Simulation summary

Within rev-vdW-DF2, the reaction H2* → 2 H* on Ru(0001) precovered with 9.8 CO per nm² (1.02 nm² cell) (remark: this method missed its lab check on clean surfaces' barriers) is found to have a reaction barrier measured from the adsorbed reactant of 0.12 eV, an ETS − E(separately adsorbed products) of 0.73 eV, an apparent activation energy relative to the gas-phase reactant of -0.28 eV and a transition-state destabilisation relative to the clean surface, both energies referenced to the gas (positive = less stable) of 0.21 eV.
the elementary step cyclo[CH(O)CH2CHCHCHCH]* → cyclo[CCH2CH(O)CHCHCH]* + H* on the Mo(110) surface was studied in rev-vdW-DF2 (remark: this method missed its lab check), where its reaction barrier measured from the adsorbed reactant equals 0.60 eV.